First-principles data

Formula; Case; Method; Remark; Initial-state O 1s core-level binding energy shift relative to the O average in the defect-free film [eV]; Defect-induced initial-state shift in the O 1s binding energy of the same atom [eV]
amorphous InGaZnO4 of low density (5.24 g/cm³); "O atom (bonded to 2 In and 2 Zn; 3.93 Å from the defect) at interstitial H (charge -1; as a hydroxyl; nearest metals In at 2.6 Å, Zn at 2.6 Å, Ga at 3.0 Å, Ga at 3.0 Å and Ga at 3.1 Å)"; r²SCAN; "not checked against measurements; a learned potential made the glass; metals trap two of the electrons, and in HSE06 such forms are almost never as stable as charge +1; without the cell's charged background, about 0.2 eV higher per unit of positive charge; with the core hole its sign may differ"; -0.02; 0.27
amorphous indium gallium zinc oxide with an atomic ratio of In:Ga:Zn = 4:1:1; "O atom (bonded to 3 In and 1 Zn; 3.39 Å from the defect) at interstitial H (charge +1; as a hydroxyl; nearest metals In at 2.4 Å, In at 2.8 Å, In at 2.8 Å, In at 2.9 Å and Ga at 3.0 Å)"; r²SCAN; "not checked against measurements; a learned potential made the glass; without the cell's charged background, about 0.2 eV higher per unit of positive charge; with the core hole its sign may differ"; -0.04; 0.36
amorphous indium gallium zinc oxide with an atomic ratio of In:Ga:Zn = 1:1:4; "O atom (bonded to 1 In and 3 Zn; 3.62 Å from the defect) at an O vacancy (charge 0; the missing O was bonded to 1 Ga and 3 Zn; nearest metals Zn at 1.5 Å, Ga at 1.6 Å, Zn at 2.2 Å, Zn at 2.6 Å and Zn at 2.8 Å)"; r²SCAN; "not checked against measurements; a learned potential made the glass; includes a lasting rearrangement of the glass; with the core hole its sign may differ"; -0.12; 0.20
amorphous ternary oxide containing indium and gallium in a mole ratio of 3 to 1; "O atom (bonded to 2 In and 1 Ga; 3.66 Å from the defect) at an O vacancy (charge 0; the missing O was bonded to 3 In; nearest metals In at 1.8 Å, In at 2.2 Å, In at 2.3 Å, In at 2.8 Å and Ga at 3.8 Å)"; r²SCAN; "not checked against measurements; a learned potential made the glass; with the core hole its sign may differ"; 0.48; 0.00
amorphous indium gallium zinc oxide with an atomic ratio of In:Ga:Zn = 2:1:1; "O atom (bonded to 1 In, 1 Ga and 1 Zn; 2.75 Å from the defect) at an O vacancy holding two H (charge 0; as two H on metals; the missing O was bonded to 4 In; nearest metals In at 1.9 Å, In at 2.4 Å, In at 2.6 Å, In at 3.5 Å and In at 3.6 Å)"; r²SCAN; "not checked against measurements; a learned potential made the glass; includes a lasting rearrangement of the glass; with the core hole its sign may differ"; -0.07; 0.17
amorphous In-Ga oxide (In:Ga = 1:5); "O atom (bonded to 3 Ga; 3.42 Å from the defect) at interstitial H (charge -1; as a hydroxyl; nearest metals Ga at 2.6 Å, Ga at 2.6 Å, In at 2.8 Å, Ga at 3.1 Å and Ga at 3.1 Å)"; r²SCAN; "not checked against measurements; a learned potential made the glass; metals trap two of the electrons, and in HSE06 such forms are almost never as stable as charge +1; without the cell's charged background, about 0.2 eV higher per unit of positive charge; with the core hole its sign may differ"; -0.20; 0.00
amorphous ternary oxide containing gallium and zinc in a mole ratio of 5 to 1; "O atom (bonded to 2 Ga and 1 Zn; 3.90 Å from the defect) at an O vacancy (charge +2; the missing O was bonded to 3 Ga and 1 Zn; nearest metals Ga at 2.1 Å, Ga at 2.3 Å, Ga at 2.8 Å, Zn at 2.9 Å and Ga at 3.1 Å)"; r²SCAN; "not checked against measurements; a learned potential made the glass; includes a lasting rearrangement of the glass; without the cell's charged background, about 0.2 eV higher per unit of positive charge; with the core hole its sign may differ"; 0.47; -0.10
amorphous In2O3; "O atom (neighbours In at 2.16 Å (which has 5 O), In at 2.19 Å (5 O), In at 2.24 Å (5 O); 2.52 Å from the defect) at an O vacancy holding one H (charge -1; as H on metal; the missing O was bonded to 3 In; nearest metals In at 1.4 Å, In at 1.9 Å, In at 2.3 Å, In at 3.1 Å and In at 3.8 Å)"; r²SCAN; "not checked against measurements; a learned potential made the glass; metals trap two of the electrons, and in HSE06 such forms are almost never as stable as charge +1; without the cell's charged background, about 0.2 eV higher per unit of positive charge; with the core hole its sign may differ"; -0.85; -0.74